Calculated properties

At the vdW-DF3-opt2 level, the (10-10) facet of RhAuSn2 (No. 164) (10.8 Å film) shows an E_vac − E_F of 4.56 eV. According to vdW-DF2, the (001) facet of Au5Zn2Al2 (No. 12) (20.7 Å film) has an E_vac − E_F of 4.74 eV. According to TM, the (111) surface of Co (Fm-3m) (10.0 Å film) has an E_vac − E_F of 5.17 eV. Experiment gives Co (fcc, Fm-3m) a work function of 5 eV. At the HSE06 level, a (101) surface slab of Sr2Ag (about 10 Å thick) shows an E_vac − E_F of 2.58 eV. According to PBEsol, the (110) surface of TiPdZn2 (F-43m) (6.5 Å film) has an E_vac − E_F of 4.35 eV. At the HSE12 level, the (010) facet of BaCu2Al (No. 59) (13.9 Å film) shows an E_vac − E_F of 3.27 eV. At the r2SCAN level, the (100) facet of SrLaCo (No. 63) (7.8 Å film) (remark: doubtful) shows an E_vac − E_F of 2.63 eV. At the HSE06+D3(BJ) level, a sheet of HfZrTaS6 (P312) (1 layer) shows an E_vac − E_F of 5.22 eV. At the r2SCAN level, the (110) surface of Pd8AgGa2 (C2/m) (7.6 Å film) shows an E_vac − E_F of 4.61 eV. According to LDA, the (10-10) facet of MgRuAs (No. 189) (5.8 Å film) has an E_vac − E_F of 4.43 eV. At the HSE06 level, a (11-20) surface slab of Ca2LaAg2Ge2 (about 11 Å thick (on the ordered crystal's own axes), with Cu for the outermost Ag) shows an E_vac − E_F of 3.14 eV. At the optB88-vdW level, the (0001) facet of RhZn2Ga (No. 194) (11.9 Å film) (remark: doubtful) shows an E_vac − E_F of 4.45 eV.